DFT results

Calculations on PbGeSi4N8 in I-4 with vdW-DF-cx yield a formation energy per atom of -0.64 eV atom⁻¹.

With vdW-DF-C09, we obtain for PbInAlF6 in P312 a formation energy per atom of -2.79 eV atom⁻¹.

With r2SCAN, we obtain for Mg₂ZnTe₃ in Immm, #71 a formation energy per atom of -0.71 eV atom⁻¹.

Calculations on Ti4VC2N3 in R3m with TM (remark: doubtful: it includes the strain energy of another functional's geometry) yield a formation energy per atom of -1.35 eV atom⁻¹.